{"compound": "BaNi2Sb2", "space_group": "C2/m", "method": "r2SCAN", "enthalpy of formation [eV/atom]": -0.60}
{"compound": "KNaLaTaO5", "space_group": "P4/nmm", "method": "r2SCAN", "enthalpy of formation [eV/atom]": -3.00}
{"compound": "Mn2NiBe", "space_group": "P4mm", "method": "r²SCAN+rVV10", "enthalpy of formation [eV/atom]": -0.15}
{"compound": "RaVHO2", "space_group": "Cmcm", "method": "r²SCAN+U+rVV10", "enthalpy of formation [eV/atom]": -2.12}
{"compound": "PdCu4", "space_group": "I4/m", "method": "r2SCAN", "enthalpy of formation [eV/atom]": -0.07}
{"compound": "Cs2AuSb", "space_group": "Fm-3m", "method": "PBE", "enthalpy of formation [eV/atom]": 0.00}
{"compound": "KGaF3", "space_group": "R-3m", "method": "r²SCAN+rVV10", "enthalpy of formation [eV/atom]": -2.75}
{"compound": "Mn4VO5", "space_group": "C2/m", "method": "r²SCAN+U", "enthalpy of formation [eV/atom]": -2.00}
{"compound": "CrSiB", "space_group": "Cmcm", "system": "no spin", "method": "r2SCAN", "enthalpy of formation [eV/atom]": -0.19}
{"compound": "Ba2Co2O5", "space_group": "Pba2", "method": "r²SCAN+U", "enthalpy of formation [eV/atom]": -2.02}
{"compound": "Na6BiSb", "space_group": "P4/nmm", "method": "r²SCAN+rVV10", "enthalpy of formation [eV/atom]": -0.52}
{"compound": "Rb2SbCl6", "space_group": "C2/m", "method": "r2SCAN", "enthalpy of formation [eV/atom]": -1.56}